| Crystal | Space group | Theory | Result |
|---|---|---|---|
| Rb2TlLuF6 | P1, no. 1 | HSE06 | computed least direct gap 6.54 eV; density 5.19 g/cm³; energy above competing phases 6 meV/atom |
| Li2CoCrO4 | R-3m | PBE+U | largest atomic moment 2.41 μB; magnetisation 0.00 T; lead of parallel spins over the best other order -61 meV per magnetic atom |
| AcBiFe2O6 | R3, no. 146 | r2SCAN+rVV10 | net moment 0.0 μB/atom |
| TiTaTe4 | P-31m | r2SCAN+rVV10 | density 7.47 g/cm³; energy above competing phases 20 meV/atom; cohesive energy 4.49 eV/atom; states at Fermi level 0.58 per eV per atom |